| Formula | Symmetry | Functional | Distance to the next valence band [eV] |
|---|---|---|---|
| magnesium cadmium platinum oxide (MgCdPtO₄) | Imma, no. 74 | r2SCAN | 0.22 |
| Rb2HoBiS4 | P2/m | r2SCAN+rVV10 | 0.55 |
| cesium silver niobium sulfide (Cs₂AgNbS₄) | Fddd, no. 70 | r2SCAN+rVV10 | 0.00 |
| C2H4O | P21/c | r2SCAN+rVV10 | 0.00 |